Computed values

Sc4NSe3 (space group Cmmm, no. 65) by DFT-r2SCAN → elastic modulus c44 62.7 GPa, elastic modulus c55 90.7 GPa, elastic modulus c66 58.2 GPa
SrBiMn2O6 (space group Cm, no. 8) by r²SCAN+U → elastic modulus c44 95.3 GPa, elastic modulus c55 84.5 GPa, elastic modulus c66 89.8 GPa, elastic modulus c15 -18.2 GPa, elastic modulus c25 -5.9 GPa, elastic modulus c35 -10.5 GPa
YTa3O9 (space group P21/m) by DFT-r2SCAN → elastic modulus c11 261 GPa, elastic modulus c12 52.1 GPa, elastic modulus c13 121 GPa, elastic modulus c22 402 GPa, elastic modulus c23 32.6 GPa, elastic modulus c33 270 GPa
CuSn4 (space group P4/mmm, no. 123) by DFT-r2SCAN → elastic modulus c11 83.3 GPa, elastic modulus c12 52.8 GPa, elastic modulus c13 41.4 GPa, elastic modulus c33 105 GPa, elastic modulus c44 5.6 GPa, elastic modulus c66 30.7 GPa